Computed values

When double perovskite Sr₂AlTaO₆ (+2.4% uniaxial strain along [001], other dimensions held) is calculated with DFT-r2SCAN (remark: without LO-TO splitting), the highest Γ-point phonon frequency is 845 cm⁻¹.
When cubic Mg₃ZnO₄ (space group Pm-3m, #221) (+1% biaxial strain in the (001) plane) is calculated with DFT-r2SCAN, the Tr(κ_L)/3 at 300 K is 21.77 W/(m K), the in-plane (⊥ c) lattice thermal conductivity at 300 K is 21.31 W/(m K), the c-axis κ_lat at 300 K is 22.69 W/(m K) and the mean κ_lat of the monoisotopic crystal at T = 300 K is 22.52 W/(m K).
When monoclinic Ta₅W₃N₈ (space group C2/m, #12) is calculated with DFT-PBEsol, the E_f is -0.87 eV per atom.
We ran r2SCAN+SOC on monoclinic La₂CoRh₂Ni (space group C2/m, #12) (+1.6% uniaxial strain along [010], other dimensions held) and found that its density of electronic states g(E) within roughly 0.2 eV on either side of the Fermi level is 0.741 states/eV per atom.
We ran PET-OMat-S (machine-learned potential) on rhombohedral NaGdSe₂ (space group R-3m, #166) (-0.8% biaxial strain in the (0001) plane) and found that its strain energy is 1.023 meV per atom and its mean in-plane stress (negative in compression) is -0.771 GPa.
We ran DFT-PBEsol on monoclinic CaIn₂Si₂ (space group C2/m, #12) and found that its unit-cell parameter a is 7.566 angstrom, its unit-cell parameter b is 4.387 angstrom, its unit-cell edge length c is 7.124 angstrom, its mass density is 4.577 g cm⁻³, its average distance from each atom to its closest neighbor is 2.732 angstrom and its mean separation ⟨d⟩ between silicon and its 7 closest neighbors is 2.859 angstrom.
When tetragonal ZrVAg (space group P4/nmm, #129) is calculated with PET-OMat-S (machine-learned potential), the lowest ω_opt(Γ) (< 0 if imaginary) is 58.78 cm⁻¹.
We ran DFT-r2SCAN on rhombohedral Ca₂Mg₃Ag (space group R-3m, #166) and found that its ρ_ab (phonon-limited, 300 K) is 8.676 micro-ohm cm, its phonon resistivity ρ_ph parallel to c at T = 300 K is 8.884 micro-ohm cm, its electron-phonon interaction constant lambda is 0.231 and its conduction-electron mean free path at 300 K is 16.06 nm.
When tetragonal Hf₂PdIn (space group P4/mmm, #123) is calculated with DFT (LDA), the E_f is -0.46 eV per atom.
When trigonal In₂Ga₄PSb₅ (space group P3m1, #156) is calculated with DFT-r2SCAN (remark: without LO-TO splitting), the highest Γ-point phonon frequency is 334 cm⁻¹.
When monoclinic AlIn₂Se₂S₂ (space group C2/m, #12) is calculated with mBEEF, the theoretical band gap is 0.00 eV.
When CaMg2Y3Te3Se3 (space group Cm) is calculated with MACE-MPA-0 (machine-learned potential), the compression modulus is 53 GPa.
When rhombohedral GeSi₉ (space group R3m, #160) is calculated with PET-MAD-S 1.6 (machine-learned potential), the G_H is 54.59 GPa, the Young's modulus E in the Hill approximation is 135.0 GPa, the C11 is 166.3 GPa, the C12 is 50.27 GPa, the C13 is 40.30 GPa and the C33 is 175.5 GPa.
We ran DFT-HSE06 on VCu3 (space group I4/mmm) (on the lattice of VNi3) and found that its theoretical band gap is 0.00 eV.
We ran DFT-PBEsol on orthorhombic Pb₅S₂Se₃ (space group Immm, #71) and found that its cell volume per atom is 27.3 Å^3/atom.
When Na2ZrO3 (space group C2/c) is calculated with DFT-PBEsol (remark: without LO-TO splitting), the highest Γ-point phonon frequency is 707 cm⁻¹.
We ran DFT-PBEsol on trigonal LaZrBiO₆ (space group P312, #149) and found that its cell volume per atom is 15.1 Å^3/atom.
We ran DFT-PBEsol on cubic Ti₄C (space group Pm-3m, #221) and found that its theoretical band gap is 0.00 eV.
When tetragonal CdHg₃Te₄ (space group I-42m, #121) (at 2 GPa) is calculated with DFT-HSE06, the theoretical band gap is 0.43 eV.
When trigonal Mo₃IrRuAl₃ (space group P3m1, #156) is calculated with DFT-r2SCAN, the theoretical band gap is 0.00 eV.
When N2S3O2 (space group C2/c) is calculated with HSE06+D3(BJ), the theoretical band gap is 2.34 eV.
We ran DFT-PBEsol on triclinic Mg₅CdS₂Se₂Te₂ (space group P1, #1) (on the lattice of Mg5ZnS2Se2Te2) and found that its theoretical band gap is 1.72 eV.
When tetragonal CoNiHg₂ (space group P4/mmm, #123) is calculated with PET-OMat-S (machine-learned potential) (remark: not the ground state), the C44 is 65.34 GPa and the polycrystalline Poisson's ratio ν (Hill average) is 0.402.
We ran DFT-r2SCAN on trigonal Ti₃HfAl₂C₂ (space group P3m1, #156) and found that its mass density is 5.703 g cm⁻³, its average distance from each atom to its closest neighbor is 2.325 angstrom, its unit-cell parameter a is 3.113 angstrom, its unit-cell edge length c is 13.88 angstrom and its ⟨d⟩ from the Hf site to its 3 NNs is 2.228 angstrom.